Computed values

Compound  Symmetry  System  Method  Remark  Result
In-Ga-Zn oxide (amorphous, 1:4:1 metal atomic ratio)  -  O atom (bonded to 2 In and 1 Ga; 3.14 Å from the defect) at interstitial H (charge -1; as a hydroxyl; nearest metals Ga at 2.4 Å, Zn at 2.4 Å, Ga at 2.5 Å, Ga at 2.5 Å and In at 2.8 Å)  DFT (r2SCAN)  not checked against measurements; a learned potential made the glass; metals trap two of the electrons, and in HSE06 such forms are almost never as stable as charge +1; without the cell's charged background, about 0.2 eV higher per unit of positive charge; with the core hole its sign may differ  initial-state O 1s binding-energy shift (relative to its element's mean in the defect-free film) -0.76 eV; initial-state O 1s binding-energy shift (relative to the same atom without the defect) -0.21 eV
rearranged amorphous SiO2 with F  -  one impact of a neutral 50 eV Ar atom, incident along the normal, aimed at a point 0.1 Å from the highest Si atom, on a line that passes 0.89 Å from F 0.8 Å above the top and 0.10 Å from Si 0.4 Å below the top, slab at 0 K, depths below the host's highest atom, negative above it  r2SCAN molecular dynamics  one trajectory, not a mean; a learned potential made the glass  depth of the projectile (at 25.6 fs) -0.84 Å; depth of the projectile (at 38.6 fs) -0.68 Å; depth of the projectile (at 51.2 fs) -0.87 Å; depth of the projectile (at 62.7 fs) -1.09 Å; depth of the projectile (at 74.7 fs) -1.33 Å
cassiterite (SnO2)  -  interstitial Ni, charge +2, 2 unpaired electrons, no free-carrier scattering, 1e20 defects/cm³  r2SCAN + T-matrix and Boltzmann transport  this method missed its lab check on dopants that give free carriers; the defect's scattering is probably a little low; leaves out scattering by the defect's spin or reorientation  lattice thermal conductivity at 300 K (perpendicular to c) 28.0 W/(m K); lattice thermal conductivity at 300 K (along c) 42.6 W/(m K)
surface reaction CHCHC_ads → C2H2_ads + C_ads at the Al-terminated (100) surface of NiAl  -  -  harmonic transition-state theory on RPBE//rev-vdW-DF2  -  log10 of the forward rate constant in s⁻¹ (200 °C) 2.4; log10 of the forward rate constant in s⁻¹ (300 °C) 4.2; log10 of the forward rate constant in s⁻¹ (400 °C) 5.5; log10 of the backward rate constant in s⁻¹ (300 °C, per site at unit coverages) -3.4
reaction SiH3N(CH3)2* → SiH2N(CH3)2* + H* on Si-terminated PtSi(011) (axes b < a < c) precovered with 3.8 N(CH3)2 per nm²  -  1.58 nm² cell  r2SCAN+rVV10//rev-vdW-DF2  the same calculation in rev-vdW-DF2 missed its lab check on clean surfaces' barriers; any barrier to entering the layer is left out  energy of the transition state relative to the gas-phase reactant -0.46 eV
clean Si(100)-p(2×2) (buckled dimers) + 13.5 F/nm²  -  one impact of a neutral 15 eV Ar atom, incident along the normal, on a line that passes 0.72 Å from F 1.0 Å above the top and 1.81 Å from Si 0.2 Å below the top, slab at 0 K, depths below the host's highest atom, negative above it  r2SCAN molecular dynamics  one trajectory, not a mean  depth of the projectile (at 80.7 fs) -1.30 Å; depth of the projectile (at 113.7 fs) -1.54 Å; depth of the projectile (at 146.6 fs) -1.92 Å; depth of the projectile (at 206.5 fs) -2.71 Å; depth of the projectile (at 236.5 fs) -3.12 Å
gaseous Cr(CO)4(N2)  -  name: tetracarbonyl(dinitrogen)chromium  binary-encounter-Bethe (BEB) theory on G0W0 levels//ωB97X-D3(BJ)  not checked against measurements  total electron-impact ionization cross section at 8 eV 0.0621 Å²; total electron-impact ionization cross section at 10 eV 0.700 Å²; total electron-impact ionization cross section at 12 eV 1.31 Å²; total electron-impact ionization cross section at 15 eV 2.19 Å²; total electron-impact ionization cross section at 20 eV 5.42 Å²; total electron-impact ionization cross section at 30 eV 11.4 Å²
amorphous In-Ga oxide (In:Ga = 1:2)  -  O atom (bonded to 1 In and 2 Ga at 1.85 to 2.22 Å), defect-free, quenched sample 4  r2SCAN with semicore states  such values missed their lab check; a learned potential made the glass  quadrupole coupling C_Q of ¹⁷O 5.60 MHz
amorphous HfO2 with 6.7 F per nm²  -  C atom (bonded to 2 H, C and S) of intact adsorbed EtSH, coverage 0.84 per nm²  r2SCAN on r2SCAN+rVV10 geometries  one small patch, and a learned potential made the glass; the surface is metastable, as it has a lower form  Bader charge of C (ground state) -0.07 e; Bader charge of C (with the core hole, counting its charge) -1.07 e; adsorbate's gain of Bader electrons with the core hole (which overstates the charge transfer) 0.10
ZrHfO4  Pc, no. 7  Sc atom occupying a Hf lattice site paired with an O vacancy defect, on the O site with 2 Hf + 1 Zr neighbours at a mean 2.11 Å, net spin 1 μB at charge +2 and 0 μB at charge +1  hybrid DFT (HSE06)  such energies were too low in their lab check  vertical emission energy if radiative (electron capture at charge +2) 3.85 eV
gas-phase abstraction Ru(cod)(CO)3 + CH3 → Ru(cyclo[CH2CH2CHCHCH2CHCHCH])(CO)3 + CH4  -  cod: 1,5-cyclooctadiene  ωB97M-V//ωB97X-D3(BJ)  this method missed its lab check on activation energies  activation enthalpy at 298 K (from separated reactants, doublet path) 33.1 kJ/mol
In-Ga-Zn oxide (amorphous, 3:1:1 metal atomic ratio)  -  O atom (neighbours In at 2.06 Å (which has 5 O), In at 2.12 Å (6 O), In at 2.17 Å (7 O)), defect-free, quenched sample 7, 1 eV broadening, energy scale calibrated to ZnO's measured peak  r2SCAN with half a core hole  not checked against measurements; a learned potential made the glass  peak cross-section of the O K-edge absorption (1st of 2 peaks) 1.34 Mb; peak cross-section of the O K-edge absorption (2nd of 2 peaks) 0.80 Mb
ZrC  Fm-3m, no. 225  Si diffusion via vacancies, on C's site, paired with a vacancy of C  DFT (r2SCAN)  not checked against measurements; activation energies built on it missed their lab check  migration barrier (in all three dimensions) 2.66 eV; top of the highest hop in which the guest moves (above the lowest guest-vacancy pair) 2.66 eV
Si–N bond cleavage in SiF3-NHBH2 (a cluster model of SiBN) by HF2⁻ in aqueous solution  -  3 further explicit waters, etchant at 1 mol/L, associative path  DLPNO-CCSD(T)/CBS//B3LYP-D4 plus ωB97M-V/SMD solvation  this method missed its lab check; ωB97M-V's Si-N barriers are far below those from measured etch rates  Gibbs energy barrier at 25 °C (largest rise from the reactants or any minimum reached first) 47.9 kJ/mol; log10 of the Eyring rate per bond in s⁻¹ (25 °C, 1 mol/L of etchant) 4.4
InP(110) (clean surface)  -  surface In atom (bonded to 3 P, and to N of the adsorbate; 0.3 Å below the adsorbate-free surface's top heavy atom) beside intact adsorbed SiMe3(NHSiMe3), coverage 0.68 per nm²  PBEsol ΔSCF on r2SCAN+rVV10 geometries  its lab check passed, but had no case like this; its calibration, in a metal, may not carry over  core-level In 3d5/2 binding energy (from the vacuum level of the adsorbate-free surface, calibrated to one measured line) 449.23 eV
low-density amorphous InGaZnO4 (5.24 g/cm³)  -  O atom (bonded to 1 In and 3 Zn; 2.86 Å from the defect) at an O vacancy holding two H (charge 0; as two H on metals; the missing O was bonded to 1 In, 1 Ga and 1 Zn; nearest metals Ga at 1.7 Å, Zn at 2.0 Å, In at 2.6 Å, Zn at 3.0 Å and In at 3.6 Å)  DFT (r2SCAN)  not checked against measurements; a learned potential made the glass; includes a lasting rearrangement of the glass; with the core hole its sign may differ  initial-state O 1s binding-energy shift (relative to its element's mean in the defect-free film) 0.43 eV; initial-state O 1s binding-energy shift (relative to the same atom without the defect) 0.17 eV
reaction Rh(acac)(cod)* + H* → Rh(cod)* + Hacac* on Rh(100)  -  Hacac: acetylacetone (enol), acac: acetylacetonate, cod: 1,5-cyclooctadiene  rev-vdW-DF2  this method missed its lab check; the saddle is only one stage's, and another may be higher; DFT didn't follow the whole path  activation barrier from the separately adsorbed reactants 0.88 eV
Ru(0001) slab with an ordered (2×2) overlayer of O adatoms in threefold hcp positions (¼ monolayer)  -  N atom (in C8H20N2Si; bonded to 2 C and Si) of reacted SiH2(NEt2)2 (split into C8H20N2Si (on O and Ru) and 2 × H (on Ru)), coverage 0.57 per nm²  RPBE ΔSCF on r2SCAN+rVV10 geometries  its lab check passed, but had no case like this; other products may be lower  core-level N 1s binding energy (from the Fermi level, calibrated to one measured line) 397.87 eV
Al7ScN8  Cm, no. 8  Sr atom occupying an Al lattice site, an ordered alloy, on the 2a site with 4 N neighbours at a mean 1.91 Å  DD-RSH-CAM  this charge state isn't settled  distance from the Sr atom to its nearest neighbour, N (charge 0) 2.29 Å; displacement of the Sr atom from the lattice site (charge 0) 0.15 Å; distance from the Sr atom to its nearest neighbour, N (charge -1) 2.30 Å; displacement of the Sr atom from the lattice site (charge -1) 0.05 Å
amorphous In-Ga oxide (In:Ga = 2:1)  -  O atom (bonded to 2 In and 1 Ga; 3.16 Å from the defect) at interstitial H (charge +1; as a hydroxyl; nearest metals In at 2.5 Å, In at 2.6 Å, In at 2.8 Å, Ga at 2.9 Å and In at 3.0 Å)  DFT (r2SCAN)  such values missed their lab check; a learned potential made the glass; includes a lasting rearrangement of the glass  quadrupole coupling C_Q of ¹⁷O 3.07 MHz; field-gradient asymmetry η 0.41
cubic BN (F-43m) with C/(C+N) = 3.12% (2.7×10²¹ cm⁻³)  -  periodic array of neutral dopants, at the undoped r2SCAN lattice, site symmetry -43m, no spin-orbit coupling  DFT (r2SCAN)  not checked against measurements; another form is close in energy, and other methods may prefer it  Fermi level below the valence band edge (undoped host with as many holes in rigid bands) 0.320 eV; density of states at the Fermi level (undoped host with as many holes in rigid bands) 1.3e+22 per eV per cm³
an N dangling bond (backed by three Ga) with Se in place of the N near the interface of SiO2 on the polar faces of GaN  -  1.0 Å into the GaN from interface 2, the N face, (000-1), of GaN against SiO2  hybrid DFT (HSE06)  one site in one model  net spin moment (charge state 0) 0.00 μB; length of the Se atom's shortest bond, to Ga (charge state 0) 2.329 Å; intrinsic atomic orbital (IAO) charge of the Se atom (charge state 0) 0.02 e
gas-phase protolytic release of cyclopentadiene from CpRu(CO)2Et by PH3, leaving Ru(C2H5)(PH2)(CO)2  -  -  transition-state theory with Eckart tunneling on ωB97M-V//ωB97X-D3(BJ)  this method missed its lab check on rates  log10 of the reaction probability per collision (100 °C, high-pressure limit) -26.9; log10 of the reaction probability per collision (200 °C, high-pressure limit) -22.2; log10 of the reaction probability per collision (300 °C, high-pressure limit) -19.1; log10 of the reaction probability per collision (400 °C, high-pressure limit) -16.9
amorphous W45Si30N25 (a-W45Si30N25)  -  melt-quenched, atoms at rest  PBEsol + Kubo-Greenwood  the same calculation in r2SCAN missed its lab check on glasses; its elements have begun to separate, so it may depend on the cell's size; quenched so fast that a real film may be bonded otherwise; a learned potential made the glass  residual resistivity 251 μΩ cm